First-principles data

Q: What does r2SCAN+D3(BJ) give for tellurium on the selenium site (site 3 of 3) in TiSe<sub>3</sub> (P2<sub>1</sub>/m, monoclinic) (sublattice concentration 1/24)?
A: The lattice parameter a is 5.337 Å, the unit-cell parameter b is 3.556 Å, the cell parameter along the c axis is 9.272 Å, the average nearest-neighbor distance at the 4-coordinate dopant site is 2.820 Å and the ΔV<sub>atom</sub>/V<sub>atom</sub> is 1.148 %.

Q: What does DFT (r2SCAN) give for MnAu7In2Sb2 (I4/mmm) (remark: not the ground state)?
A: The lattice parameter a is 4.015 Å and the cell parameter along the c axis is 33.14 Å.

Task: estimate the DFT (PBEsol) result for Gd7O12 (R-3).
Answer: lattice parameter a 10.03 Å and cell parameter along the c axis 9.319 Å

Q: What does DFT (PBEsol) give for RuFeIr<sub>3</sub> (C2/m, monoclinic)?
A: The lattice parameter a is 9.740 Å, the unit-cell parameter b is 2.694 Å, the cell parameter along the c axis is 10.18 Å, the crystal density is 18.28 g/cm³, the mean nearest-neighbour (NN) spacing is 2.585 Å and the cell angle beta (conventional cell) is 93.59 °.

Q: What does DFT (r2SCAN) give for MgZr<sub>2</sub>In<sub>5</sub> (Pbam, orthorhombic)?
A: The lattice parameter a is 6.260 Å, the unit-cell parameter b is 12.55 Å and the cell parameter along the c axis is 4.446 Å.

Q: What does DFT (r2SCAN) give for Sc<sub>2</sub>AgSi<sub>2</sub> (P4/mbm, tetragonal)?
A: The lattice parameter a is 6.672 Å and the cell parameter along the c axis is 4.001 Å.

Task: estimate the DFT (r2SCAN) result for Ag substituting for Mg in Mg2PdBi (P4/mmm) (1 in 16).
Answer: lattice parameter a 3.302 Å, cell parameter along the c axis 7.683 Å, average nearest-neighbor distance at the 5-coordinate dopant site 2.862 Å and ΔV<sub>atom</sub>/V<sub>atom</sub> -0.582 %

Q: What does DFT (r2SCAN) give for sulfur on the nitrogen site in MgZr<sub>3</sub>N (Pmmm, orthorhombic) (sublattice concentration 1/6)?
A: The lattice parameter a is 3.368 Å, the unit-cell parameter b is 4.509 Å, the cell parameter along the c axis is 6.488 Å, the average nearest-neighbor distance at the 6-coordinate dopant site is 2.433 Å and the ΔV<sub>atom</sub>/V<sub>atom</sub> is 3.020 %.

Q: What does DFT (r2SCAN) give for H substituting for O (next to 1 Ni and 2 W) in NiWO4 (P2/c) (6.25% H) (remark: not the ground state)?
A: The lattice parameter a is 4.578 Å, the unit-cell parameter b is 5.671 Å, the cell parameter along the c axis is 4.899 Å, the average nearest-neighbor distance at the 3-coordinate dopant site is 2.061 Å and the ΔV<sub>atom</sub>/V<sub>atom</sub> is -0.013 %.

Task: estimate the DFT (r2SCAN) result for Rh<sub>2</sub>CuGe (Fm-3m, cubic).
Answer: lattice parameter a 5.933 Å

Q: What does r2SCAN+D3(BJ) give for Te substituting for Se (next to 3 Y) in La3Y2Se6 (C2/m) (1 in 18)?
A: The lattice parameter a is 7.287 Å, the unit-cell parameter b is 4.207 Å, the cell parameter along the c axis is 20.63 Å, the average nearest-neighbor distance at the 3-coordinate dopant site is 2.962 Å and the ΔV<sub>atom</sub>/V<sub>atom</sub> is 1.240 %.

Task: estimate the r2SCAN+D3(BJ) result for lead on the niobium site in 1T-NbTe<sub>2</sub> (Pb doping level: 11.1%) (remark: doubtful: the cells may differ in a second way, such as a distortion that only some of them made, so their differences needn't come from the stated change).
Answer: lattice parameter a 3.788 Å, cell parameter along the c axis 6.621 Å, average nearest-neighbor distance at the 6-coordinate dopant site 2.987 Å and ΔV<sub>atom</sub>/V<sub>atom</sub> 1.841 %

Task: estimate the rVV10 result for Sb<sub>2</sub>SSeI<sub>2</sub> (Pm, monoclinic).
Answer: lattice parameter a 6.451 Å, unit-cell parameter b 4.179 Å, cell parameter along the c axis 7.608 Å, crystal density 4.929 g/cm³, mean nearest-neighbour (NN) spacing 2.829 Å and cell angle beta (conventional cell) 92.33 °

Task: estimate the DFT (r2SCAN) result for ordered Ga<sub>0.25</sub>Al<sub>0.75</sub>Sb (Pmm2, orthorhombic).
Answer: lattice parameter a 4.361 Å, unit-cell parameter b 8.722 Å and cell parameter along the c axis 6.166 Å

Q: What does DFT (r2SCAN) give for yttrium on the barium site in BaCu (R-3m, rhombohedral) (sublattice concentration 1/14)?
A: The lattice parameter a is 4.417 Å, the cell parameter along the c axis is 24.83 Å, the average nearest-neighbor distance at the 6-coordinate dopant site is 2.935 Å and the ΔV<sub>atom</sub>/V<sub>atom</sub> is -2.445 %.

Task: estimate the DFT (r2SCAN) result for a 2D sheet of Sc<sub>2</sub>S<sub>3</sub>.
Answer: lattice parameter a 3.734 Å and thickness t measured between outermost atomic centres 5.842 Å